First-principles data

Compound	Space group	Case	Functional	Result
ordered Ge0.5Si0.5C	Ama2, No. 40	-	r²SCAN	lattice parameter a 2.661 Å; unit-cell edge length b 10.12 Å; lattice parameter c 8.426 Å; crystal density 3.652 g/cm³; mean distance to the closest neighbouring atom 1.728 Å; closest atom–atom distance 1.445 Å
Cs3SO4F	P-43m, No. 215	neutral interstitial H atom (H_i), calculated in a cell of 36 atoms	r2SCAN+rVV10	total spin moment ms of the cell 1 μ_B
BaFeP	P4/nmm, No. 129	-	r2SCAN+SOC	density of states N(E) averaged over approximately EF ± 0.2 eV 0.715 states/eV per atom
Ca2Pt4SnSi3	P-4m2, No. 115	-	BLYP	density of states N(E) averaged over approximately EF ± 0.4 eV 0.429 states/eV per atom